Calculated properties

Within r2SCAN, an O atom (bonded to 2 In and 1 Zn; to 2 In and 2 Zn without the defect; 2.99 Å from the defect) at an O vacancy holding one H (charge +1; as H on metal; the missing O was bonded to 1 In, 1 Ga and 2 Zn; nearest metals Zn at 1.6 Å, In at 2.2 Å, Zn at 2.6 Å, Ga at 3.1 Å and In at 3.4 Å) in amorphous InGaZnO4 quenched at 270 K/ps (remark: not checked against measurements; a learned potential made the glass; includes a lasting rearrangement of the glass; without the cell's charged background, about 0.2 eV higher per unit of positive charge; with the core hole its sign may differ) is found to have an initial-state O 1s binding-energy shift (relative to its element's mean in the defect-free film) of -0.99 eV and an initial-state O 1s binding-energy shift (relative to the same atom without the defect) of -0.61 eV.